Crystal, Symmetry, Case, experimental value, Functional, Remark, Result
TlIrCrO6, P312, -, -, PBEsol+U, doubtful, net magnetization 0.14 μ_B/atom
Al5Sb3Te3, Pmm2, +1% biaxial strain in the (001) plane, -, HSE06, -, largest Te–ligand distance in the first coordination shell 2.701 Å; strain perpendicular to the (001) plane -0.880 %
4H-SiC, P63mc, +3.6% shear strain between [1-100] and [0001], "unstrained SiC (4H, P63mc): hole mass 1 m_e (density-of-states)", rMGGAC, -, hole effective mass (harmonic mean over directions) 0.616 m₀
FeCu₂Al₄, R3m, "R3m ordering, 50% unlike pairs", -, r²SCAN, -, V/N 13.6 Å^3/atom
Hf₂FeIr₂CoGa₂, P4̄m2, -, -, HSE06, -, B_0 201 GPa
NbMo₂CrN₄, P3m1, -, -, MACE-MPA-0 (machine-learned potential), without LO-TO splitting, highest Γ-point phonon frequency 579 cm⁻¹
In₇PAs₆, R3m, -, -, r²SCAN, -, ρ 5.420 g/cm^3; mean NN distance 2.625 Å; a 4.301 Å; lattice constant c 73.67 Å; mean distance d_avg of the 4 nearest atoms from the In site 2.633 Å
CsGeSb, P6₃mc, -, -, PBEsol+D3(BJ), -, V/N 33.5 Å^3/atom